Simulation summary

[r2SCAN] excess hydrogen atom in a-Ti42C17N41, in one cell, at the most stable site, with nearby atoms N 1.02, C 2.06, N 2.11 Å away (remark: a learned potential made the glass): ω_min of the three H vibrational modes in the frozen-host approximation = 705 cm⁻¹, second-highest of the three vibrational frequencies of H in the frozen host = 1081 cm⁻¹, ν_max of the three H modes (host fixed) = 3242 cm⁻¹
[rev-vdW-DF2] interstitial H in the Cu(100) subsurface, 6 H* per cell, areal density 10.2 nm⁻², weakest-binding one moved to its minimum-energy site in the first 2.15 Å under the surface, other H* staying adsorbed (remark: a host atom moved far off its site; metastable, as a structure with another adatom moved lies lower): H vib. freq. (fixed host, min. of 3 modes) = 470 cm⁻¹, H vibrational frequency (second highest of three modes, frozen lattice) = 721 cm⁻¹, H local vibrational mode (LVM) frequency, highest of three, host frozen = 1257 cm⁻¹
[rev-vdW-DF2] atomic H on the Ru(10-10) surface, the most weakly bound atom of an adsorbed layer of 14.4 H atoms/nm² (10 per cell), with the others left on the surface, most stable site: H vib. freq. (fixed host, min. of 3 modes) = 668 cm⁻¹, H vibrational frequency (second highest of three modes, frozen lattice) = 795 cm⁻¹, H local vibrational mode (LVM) frequency, highest of three, host frozen = 1196 cm⁻¹